Calculated properties

According to PET-MAD-S 1.6 (machine-learned potential), InPdAu2 (P4/mmm, #123) (-3% biaxial strain in the (001) plane, other dimensions held) has a lowest optical phonon at the zone centre (negative if imaginary) of 73.34 cm⁻¹.

At the PET-OMat-S (machine-learned potential) level, HfV2WN2 (P4mm) shows a lowest optical phonon at the zone centre (negative if imaginary) of 99.21 cm⁻¹.

According to PET-OMAD-S (machine-learned potential), anatase-type ZrO2 (I41/amd) has a lowest optical phonon at the zone centre (negative if imaginary) of 119.8 cm⁻¹.

According to r²SCAN, AlInPSb (P3m1, #156) has a lowest optical phonon at the zone centre (negative if imaginary) of 52.67 cm⁻¹.